Y8IrGe3Te4 (R-3m) by r²SCAN+rVV10 → V_zz at the Ir nucleus -2.39 ×10²¹ V/m², EFG asymmetry (Ir) 0.00, Ir quadrupolar coupling magnitude 47.2 MHz, frequency of the uppermost Ir NQR line 23.6 MHz
Sn3Se2Cl2 (C2/m) by r²SCAN+rVV10 shifted to the HSE06 gap → direct optical absorption coefficient α at λ = 589 nm 12 per μm
SrZr4As6O24 (R-3), Al_Zr, 6c site (0, 0, 0.15), most favorable growth conditions for this defect by r²SCAN with HSE06 band edges (remark: further charges may be stable) → formation energy ΔE_f with the Fermi level at the center of the bandgap 0.65 eV
alpha-GeSe (Pnma) by HSE06 + SOC → intrinsic conductivity normalised by the relaxation time τ at 600 K 2.8e-05 ×10¹⁸ per Ω m s
trivanadium heptaoxide (P21) by r²SCAN+U → N_v at 300 K 2.5e+20 cm⁻³, energy separation to the next valence band of the same spin 0.30 eV, energy distance to the opposite-spin VBM 1.36 eV
FePd5P (P4/mmm) by r²SCAN + SOC → MAE/V -0.014 MJ/m³, anisotropy energy E_ani -0.0087 meV per magnetic atom
OsLiCl6 (C2/m) by r²SCAN + SOC → μ_orb of Os (spins ∥ [1 0.10 −0.75]) -0.018 μ_B, μ_orb of Os (spins ∥ [−0.19 1 0.04]) -0.023 μ_B
CrCo2O5 (C2/c) by r²SCAN+U shifted to the HSE06 gap → direct optical absorption coefficient α at λ = 589 nm 35 per μm
CoSrAs2 (Cmcm) by r²SCAN + SOC → μ_orb of Co (spins ∥ [0.09 0.07 1]) 0.074 μ_B, μ_orb of Co (spins ∥ [1 −0.01 −0.08]) 0.056 μ_B
Ce2O2IBr (P4mm) by HSE06 → computed smallest direct gap 3.35 eV
amorphous Ti0.7Hf0.3O1.71N0.19 on 4H-SiC by r²SCAN with hybrid band edges (remark: a learned potential made the glass; this method failed a lab check: barrier for electrons) → CBO (barrier for electrons) -0.397 eV
Zn8IrRh2 (Immm), Ir-193 Mossbauer data by r2SCAN → Ir Mössbauer ΔE_Q 1.80 mm/s, V_zz at the Ir nucleus 11.6 ×10²¹ V/m², EFG asymmetry (Ir) 0.21